DFT results

## YBiGa2O6 [R3], neutral Ga vacancy (site 1 of 2), 30-atom cell, from the pure elements
PBE results
formation energy: 5.7 eV

## YSc4Al2N7 [Cm], neutral Sc vacancy (site 4 of 4), 42-atom cell, from the pure elements
RPBE results
remark: doubtful: it includes the strain energy of another functional's geometry
formation energy: 8.3 eV